At the PET-OMAD-S (machine-learned potential) level, rubidium aluminum silicide (RbAlSi) (space group P6̄m2) shows a bulk modulus B0 of 31 GPa. At the PET-OMat-S (machine-learned potential) level, yttrium lutetium copper telluride (YLuCu₂Te₄) (space group P2/m) shows a bulk modulus B0 of 40 GPa. According to LDA, mercury zinc selenide (Hg₃ZnSe₄) (space group I4̄2m) has a bulk modulus B0 of 60 GPa. At the PBEsol level, the Ir-Cu compound Ir₇Cu (space group Fm3̄m) shows a bulk modulus B0 of 356 GPa. According to SevenNet-l3i5 (machine-learned potential), the Cr-Sn compound CrSn₂ (space group P6₂22) (remark: not the ground state) has a bulk modulus B0 of 52 GPa. According to PBEsol, the Ti-Ir-Ni-Al compound Ti₃Ir₂NiAl₃ (space group P6̄2m) has a bulk modulus B0 of 183 GPa. At the HSE06 level, cadmium platinum antimonide (CdPt₅Sb) (space group P4/mmm) shows a bulk modulus B0 of 193 GPa. At the PBEsol level, B3P2Sb (space group Imm2) shows a bulk modulus B0 of 144 GPa. At the PBEsol level, zinc aluminum sulfide (Zn₅Al₂S₈) (space group I4̄m2) shows a bulk modulus B0 of 64 GPa. At the PBEsol level, the Ni-Au-Cu compound Ni₂AuCu (space group Cmmm) shows a bulk modulus B0 of 197 GPa. At the LDA level, calcium mercury fluoride (Ca₂HgF₆) (space group Immm) shows a bulk modulus B0 of 112 GPa. At the HISS level, molybdenum iron silicide (MoFe₃Si₂) (space group P4/mmm) shows a bulk modulus B0 of 320 GPa.